Computed values

At the DFT-PBE level, a (11-20)-oriented surface of rhombohedral Al₂Ga₃PAs₄ [#160] (thickness t = 8.1 Å) shows a calculated bandgap of 1.2 eV.
According to MACE-MPA-0 (machine-learned potential), cubic RuZrBa₂O₆ [#225] has a modulus of rigidity (Hill average) of 81.26 GPa, a Young's modulus (Voigt–Reuss–Hill average) of 208.8 GPa, a Γ-point frequency of the computational cell's topmost phonon branch of 728.0 1/cm, a Poisson's ratio νH in the Hill approximation of 0.285, a longitudinal wave speed cL in a polycrystal of 6.429 km s⁻¹ and a polycrystalline shear wave velocity of 3.525 km s⁻¹.
According to DFT-PBE, a (100)-oriented surface of orthorhombic Al₂CuAg [#44] (thickness t = 8.7 Å) has a DOS near EF (about ±0.2 eV) of 0.403 states/eV per atom.
At the vdW-DF-C09 level, a sheet of trigonal HfSTe [#156] (1-layer slab) shows a vacuum work function of 4.8 eV.